ordered Hf₀.₅Zr₀.₅O₂ (Pc), N_O-N_O pair, polar orthorhombic phase, Hf and Zr in alternate (001) planes, charge +3, spin 1/2, on the O site with 2 Hf and 1 Zr at a mean 2.11 Å and the O site with 2 Hf and 2 Zr at a mean 2.19 Å, about C1 symmetry, nucleus: O with 2 Zr at 1.97 to 2.15 Å and 1 Hf at 2.09 Å, 3.07 Å from the atom with the most spin; hybrid DFT (HSE06); ¹⁷O A-tensor eigenvalue of smallest magnitude 1.63 MHz; principal component of A(¹⁷O) with the second-largest magnitude 2.18 MHz; ¹⁷O A-tensor eigenvalue of largest magnitude -9.87 MHz; A_iso^core(¹⁷O) 3.27 MHz
baddeleyite-type HfO₂, S_O-Al_Hf pair, charge 0, spin 1/2, on the O site with 3 Hf at a mean 2.08 Å, about C1 symmetry, nucleus: O with 3 Hf at 2.05 to 2.14 Å, 2.67 Å from the atom with the most spin; hybrid DFT (HSE06) (remark: this charge is never the stable one); ¹⁷O A-tensor eigenvalue of smallest magnitude -2.32 MHz; principal component of A(¹⁷O) with the second-largest magnitude -2.46 MHz; ¹⁷O A-tensor eigenvalue of largest magnitude -23.6 MHz; A_iso^core(¹⁷O) 5.77 MHz
alpha-Al₂O₃, Zn_Al-Zn_Al pair, charge 0, spin 1, about Ci symmetry, nucleus: O with 3 Al at 1.83 to 1.94 Å and 1 Zn at 1.91 Å, 3.01 Å from the atom with the most spin, mean of 2 alike; hybrid DFT (HSE06) (remark: HSE06, which gave the structure, may spread the hole too far); ¹⁷O A-tensor eigenvalue of smallest magnitude 0.06 MHz; principal component of A(¹⁷O) with the second-largest magnitude 0.17 MHz; ¹⁷O A-tensor eigenvalue of largest magnitude -11.1 MHz; A_iso^core(¹⁷O) 2.99 MHz